First-principles data

When Ag7SeS2F2 in #44 is calculated with r2SCAN, the optical dielectric constant (real part, 633 nm) is 6.6 and the dielectric loss factor ε″ at 633 nm wavelength is 2.1.
When MoTi3C4 in #139 is calculated with r2SCAN, the optical dielectric constant (real part, 633 nm) is 8.6 and the dielectric loss factor ε″ at 633 nm wavelength is 12.
When LaCaSr2O4 in #10 is calculated with r2SCAN, the optical dielectric constant (real part, 633 nm) is 0.14 and the dielectric loss factor ε″ at 633 nm wavelength is 0.52.
We ran r2SCAN on Ag4Sc3Ca in #123 and found that its optical dielectric constant (real part, 633 nm) is -3.2 and its dielectric loss factor ε″ at 633 nm wavelength is 8.5.
We ran r2SCAN on Ag4Zn in C2/m and found that its optical dielectric constant (real part, 633 nm) is -19 and its dielectric loss factor ε″ at 633 nm wavelength is 3.3.
We ran r2SCAN on Sn2Al3RuY3 in #189 and found that its optical dielectric constant (real part, 633 nm) is 9.6 and its dielectric loss factor ε″ at 633 nm wavelength is 18.
When ZnCuPt2Sc2 in #72 is calculated with r2SCAN, the optical dielectric constant (real part, 633 nm) is -2.8 and the dielectric loss factor ε″ at 633 nm wavelength is 21.
We ran r2SCAN on LaPtSi2 in Cmcm and found that its optical dielectric constant (real part, 633 nm) is 2.3 and its dielectric loss factor ε″ at 633 nm wavelength is 16.
When Nb3Mo5 in Imm2 is calculated with r2SCAN, the optical dielectric constant (real part, 633 nm) is -3.4 and the dielectric loss factor ε″ at 633 nm wavelength is 29.
When TiCrMnAl in F-43m is calculated with r2SCAN, the optical dielectric constant (real part, 633 nm) is 7.9 and the dielectric loss factor ε″ at 633 nm wavelength is 26.
When TlMnTeO6 in P312 is calculated with r2SCAN, the optical dielectric constant (real part, 633 nm) is 5.3 and the dielectric loss factor ε″ at 633 nm wavelength is 4.5.
When ZrTe2 in C2/m is calculated with r2SCAN+rVV10, the optical dielectric constant (real part, 633 nm) is 14 and the dielectric loss factor ε″ at 633 nm wavelength is 9.9.
We ran r2SCAN on Sn3GaPd4Sr2 in #115 and found that its optical dielectric constant (real part, 633 nm) is -12 and its dielectric loss factor ε″ at 633 nm wavelength is 9.0.
When Ti3W2MoB4 in Amm2 is calculated with r2SCAN, the optical dielectric constant (real part, 633 nm) is 7.8 and the dielectric loss factor ε″ at 633 nm wavelength is 26.
When Ga4Pt3Sr in #123 is calculated with r2SCAN, the optical dielectric constant (real part, 633 nm) is -13 and the dielectric loss factor ε″ at 633 nm wavelength is 11.
We ran r2SCAN on LaY2In6 in P6/mmm and found that its optical dielectric constant (real part, 633 nm) is -3.1 and its dielectric loss factor ε″ at 633 nm wavelength is 26.
We ran r2SCAN on Ga2Ra in #191 and found that its optical dielectric constant (real part, 633 nm) is 4.7 and its dielectric loss factor ε″ at 633 nm wavelength is 8.2.
We ran r2SCAN on Au6Nb2Hf in #166 and found that its optical dielectric constant (real part, 633 nm) is -6.1 and its dielectric loss factor ε″ at 633 nm wavelength is 34.
When AlPtLa4 in #11 is calculated with r2SCAN, the optical dielectric constant (real part, 633 nm) is -9.4 and the dielectric loss factor ε″ at 633 nm wavelength is 23.
When Ir9La2B6 in #191 is calculated with r2SCAN, the optical dielectric constant (real part, 633 nm) is 6.0 and the dielectric loss factor ε″ at 633 nm wavelength is 13.
We ran r2SCAN on Zn6Y5Ca in #65 and found that its optical dielectric constant (real part, 633 nm) is 2.0 and its dielectric loss factor ε″ at 633 nm wavelength is 17.
When Ir3Rh3Mg2B4 in #6 is calculated with r2SCAN, the optical dielectric constant (real part, 633 nm) is 5.5 and the dielectric loss factor ε″ at 633 nm wavelength is 17.
We ran r2SCAN on PtFe2Ge in #123 and found that its optical dielectric constant (real part, 633 nm) is -2.9 and its dielectric loss factor ε″ at 633 nm wavelength is 15.
We ran r2SCAN on Sn3Ba in #194 and found that its optical dielectric constant (real part, 633 nm) is 3.7 and its dielectric loss factor ε″ at 633 nm wavelength is 20.